We ran r²SCAN on ordered InP$_{0.5}$Sb$_{0.5}$ (space group R3m) and found that its unit-cell edge length a is 4.402 Å, its c is 21.68 Å, its density ρ is 5.237 g/cm³ and its mean nearest-neighbour distance is 2.632 Å.

When wurtzite MgO (+3% biaxial strain in the (11-20) plane) is calculated with PBEsol, the wavenumber of the lowest-lying optical phonon at the Brillouin zone centre (negative if imaginary) is 172.5 cm^-1 and the one-third of the trace of the high-frequency dielectric tensor is 3.041. As measured, unstrained MgO (Fm-3m) has an electronic permittivity of 3 (from n squared).

When Th$_2$AsN$_2$ (space group I4/mmm) (at 2 GPa) is calculated with CHGNet 0.3.0 (machine-learned potential), the volume is 19.7 Å3/atom.

We ran SCAN on Pb2ZrTiO6 (space group Pmm2) (-0.5% biaxial strain in the (001) plane) and found that its calculated lowest direct bandgap is 2.762 eV.

When PdK$_2$C$_2$ (space group P-3m1) is calculated with r2SCAN+D3(BJ)-ATM, the compression modulus is 39 GPa.

We ran PW91 on OsTi (space group Pm-3m) (on the lattice of HfOs) and found that its calculated band gap E$_g$ is 0.00 eV. Experimentally, unstrained OsTi (B2, Pm-3m) has a band gap of 0 eV (a metal, no gap).

We ran WC on NbTaO$_5$ (space group P2/m) (+2.25% shear strain between [001] and [010]) (remark: doubtful: the cells may differ in a second way, such as a distortion that only some of them made, so their differences needn't come from the stated change) and found that its calculated band gap E$_g$ is 1.60 eV.

When Li$_3$AgH$_8$N$_4$ (space group I-4) (+3% biaxial strain in the (001) plane, other dimensions held) is calculated with HSE06@PBE, the calculated band gap E$_g$ is 3.15 eV.

We ran rVV10 on SnMgO$_2$ (space group P4/nmm) and found that its hole effective mass (harmonic mean over directions) is 0.909 m_0.

We ran PET-MAD-S 1.6 (machine-learned potential) on In2AsSb (space group R3m) and found that its formation energy is -0.29 eV atom⁻¹.

We ran PBE on L12 Ru$_3$Nb and found that its average DOS within approximately ±0.2 eV of the Fermi level is 1.152 states/eV per atom and its ⟨v$_F$⟩ is 4.762 10⁵ m/s.

We ran RPBE on Ca2GeO4 (space group P21/c) (on the lattice of Ca2SiO4) and found that its calculated band gap E$_g$ is 4.41 eV.

When SnCdSeTe (space group R3m) is calculated with LDA, the wavenumber of the lowest-lying optical phonon at the Brillouin zone centre (negative if imaginary) is 67.88 cm^-1.

We ran PBEsol+D3(BJ) on In2AlSbAs2 (space group Imm2) and found that its formation energy is -0.13 eV atom⁻¹.

When α-CsCl (+1.5% biaxial strain in the (110) plane) is calculated with LDA, the wavenumber of the lowest-lying optical phonon at the Brillouin zone centre (negative if imaginary) is 96.96 cm^-1 and the one-third of the trace of the high-frequency dielectric tensor is 3.128. Measurements on unstrained CsCl (CsCl type, Pm-3m) find an electronic permittivity of 2.6 (infrared reflectivity oscillator fit).

We ran RPBE on TiN and found that its average DOS within approximately ±0.2 eV of the Fermi level is 0.435 states/eV per atom and its ⟨v$_F$⟩ is 6.891 10⁵ m/s.

When Mn2OS (space group P21/m) (-1.6% biaxial strain in the (100) plane) is calculated with PBE, the largest atomic spin magnetic moment is 4.070 Bohr magnetons.

When SbMnO$_3$ (space group I4mm) is calculated with r2SCAN+rVV10, the total magnetic moment per atom is 0.00 μB per atom.

We ran PBE on SiWO$_5$ (space group I4mm) (at 15 GPa) and found that its calculated band gap E$_g$ is 1.76 eV.

We ran SCAN on Ni3Pt (space group P-6m2) (on the lattice of Ni3Fe) and found that its calculated band gap E$_g$ is 0.00 eV.

When CsLaBi (space group I4/mmm) is calculated with PBE, the volume is 47.4 Å3/atom.

When ordered Ga$_{1.5}$Al$_{0.5}$O$_3$ (space group Cm) (+2.4% uniaxial strain along [100]) is calculated with PBEsol, the volume is 10.3 Å3/atom.

We ran PBEsol on Zn$_4$GeSiO$_8$ (space group I-4) (+0.75% uniaxial strain along [001]) and found that its E$_{strained}$ − E$_{unstrained}$ is 0.086 meV atom⁻¹ and its applied uniaxial stress (σ > 0 for tension) is 0.552 GPa.

When BiKCs$_2$Cl$_6$ (space group Fm-3m) is calculated with PBEsol, the volume is 35.5 Å3/atom.